Compound	Case	Method	Remark	Change in the same atom's Al 2p binding energy on introducing the defect [eV]
amorphous InGaZnO₄ with an amorphous Al₂O₃ overlayer	Al atom (bonded to 3 O at 1.70 to 1.78 Å and 1 F at 1.76 Å; bonded to the added F; 2.0 Å into the amorphous Al2O3 from the interface) at an O vacancy with added H and F (charge +2; 0.1 Å into the amorphous Al2O3 from the interface) in a stack	r2SCAN ΔSCF on HSE06 geometries	atoms' shifts narrowly missed their lab check; one small model of the interface; includes a wider rearrangement of the stack; the frozen core made Al's shifts 12% off in test molecules	0.80